Calculated properties

Crystal, Case, Functional, Remark, Result
bare W(110), "reaction HfCl4 → HfCl3* + Cl* at a full inhibitor layer of 2,2,6,6-tetramethyl-3,5-heptanedione (enol) (bound by Hthd → C11H19O2* + ½ H2; 1.3 per nm²), 1.48 nm² cell", rev-vdW-DF2//r²SCAN+rVV10, not checked against measurements, adsorbed-product state energy with respect to the isolated reactants -1.12 eV
(0001)-oriented β-Si3N4 with a mixed surface termination of F (6.0 per nm²) and NH (6.0 per nm²), "etch step (*N)SiF3 + CHF3(g) → *N(CHF2) + SiF4(g) (CHF3 breaking the last Si-N back bond; once the site has reacted with 2 HF), periodic surface cell, 1.50 nm² in area", RPBE//r²SCAN+rVV10, r2SCAN+rVV10 missed its lab check on barriers; a lower path may exist, "ΔE‡ relative to the adsorbed state 3.53 eV; saddle-point energy relative to the separated reactants 3.64 eV; reverse barrier from the adsorbed products 3.96 eV; overall energy barrier, desorption included (largest energy rise from any state to any later state) 3.64 eV"
interstitial O in amorphous InGaZnO4 (cooled at 3 K/ps), "at a site where it rests at charge 0 as a peroxide ion, with O bonded to Zn at 1.97 Å, Ga at 2.11 Å, In at 2.29 Å, and O bonded to Zn at 2.08 Å, Zn at 2.14 Å", DD-PBE0, "a learned potential made the glass; not checked against measurements, and a related check on crystals missed; one site in one model; includes a lasting rearrangement of the glass", (-2/0) thermodynamic transition level below the conduction band edge 1.45 eV; (-2/0) thermodynamic transition level above the valence band edge 2.07 eV
Si(001)-(2×1):H surface (termination intact outside the sites involved), "band of the Ge-Cl stretch of Cl bonded to Ge (one mode per cell) at the reacting site after the step SiH3Cl(g) → SiH3* + Cl* (at neighbouring atoms of two dimers in one row (bare Ge and bare Ge)), computational cell 2.4 nm² in area", PBEsol, not checked against measurements; the product may have lower forms, out-of-plane IR intensity per cell 12 km/mol
Mo(CH2CHCHCH2)3/HCOOH thermal ALD process for Mo on Mo(110), "doses: 10 Pa for 2 s then 100 Pa for 10 s, with 5 s purges", a mean-field microkinetic model on RPBE//rev-vdW-DF2 (worse than guessing on published processes), "this model missed its lab check; the precursor already loosens a ligand as it lands; the model has no sink for the precursor's carbon, so any that stays limits growth; saturation is unsure, as dense layers rebuild the surface", "minimum temperature of the ALD window, scanned from 50 to 400 °C 375 °C"
amorphous In-Ga-Zn oxide (In:Ga:Zn = 4:2:3), "O atom (bonded to 3 In and 1 Ga; 3.65 Å from the defect) at an O vacancy holding two H (charge +2; as one H on metal and a hydroxyl; the missing O was bonded to 3 In; nearest metals In at 2.1 Å, In at 2.5 Å, Zn at 2.8 Å, In at 2.9 Å and Zn at 3.4 Å)", r2SCAN, "not checked against measurements; a learned potential made the glass; without the cell's charged background, about 0.2 eV higher per unit of positive charge; with the core hole its sign may differ", initial-state O 1s binding energy relative to the average for oxygen in the defect-free film 0.06 eV; defect-induced initial-state shift in the O 1s binding energy of the same atom -0.21 eV
gas-phase TS for protolytic formation of Ni(CH2CHCH2)Cl from Ni(CH2CHCH2)2 and HCl with release of CH3CHCH2, on the singlet potential energy surface, ωB97X-D3(BJ), -, magnitude of ν_imag 1065 cm^-1; additional inter-reactant Ni–H bond distance 1.71 Å; MBO(Ni–H) for the additional bond between reactants 1 and 2 0.20; Hirshfeld group charge Q of the atoms originating from the first reactant 0.17 e
Ru(C2H5)Cl3* on Al-terminated RuAl(100), -, RPBE//rev-vdW-DF2, the same calculation in rev-vdW-DF2 missed its lab check, "formation energy relative to Ru(s), CH4(g), HCl(g) and H2(g) -1.33 eV"
initially clean (10-10) surface of AlN after 2.2 N per nm² have each been replaced by 3 Cl, "reaction N(surface) + 3 HCl(g) → 3 Cl(surface) + NH3(g), periodic surface cell, 0.93 nm² in area", rev-vdW-DF2//r²SCAN+rVV10, not checked against measurements, ΔE_r averaged over coverage from 0 to this value -4.71 eV; mean energy of reaction for raising the coverage from 1.1 per nm² to this value -4.43 eV
non-crystalline In–Ga–Zn oxide with [In]:[Ga]:[Zn] = 1:1:4, "Zn atom (bonded to 4 O; 2.65 Å from the defect) at interstitial H (charge +1; as a hydroxyl; nearest metals In at 2.5 Å, Zn at 2.5 Å, Zn at 2.5 Å, Zn at 2.7 Å and In at 2.8 Å)", r2SCAN, such values missed their lab check; a learned potential made the glass; includes a lasting rearrangement of the glass, ⁶⁷Zn NMR quadrupolar coupling parameter C_Q 22.3 MHz; asymmetry η_Q of the quadrupole coupling tensor 0.69
gaseous C3H6, name: propene, binary-encounter-Bethe (BEB) theory on Hartree-Fock orbitals with an ωB97M-V threshold, not checked against measurements, total cross section for ionization by electron impact at 70 eV 7.69 Å²; total cross section for ionization by electron impact at 100 eV 7.48 Å²; total cross section for ionization by electron impact at 200 eV 5.91 Å²; total cross section for ionization by electron impact at 500 eV 3.45 Å²; total cross section for ionization by electron impact at 1000 eV 2.08 Å²
electron-induced dipolar dissociation of gaseous C2F5I into F⁻ and CF3CFI⁺, parent molecule: pentafluoroiodoethane, CCSD(T)//ωB97X-D3(BJ), not checked against measurements, 0 K thermochemical threshold energy 10.07 eV